Computed values

* MgNi2In2 (P21/m): r2SCAN average interband ε₂ between 800 and 2500 nm 24
* Ta4Rh5Ga (Pmmm): r2SCAN average interband ε₂ between 800 and 2500 nm 36
* Sc$_6$Ge$_2$Te$_3$Se (C2/m, #12): r2SCAN average interband ε₂ between 800 and 2500 nm 7.1
* RhAu$_3$Zn$_4$ (P4/mmm, #123): r2SCAN average interband ε₂ between 800 and 2500 nm 44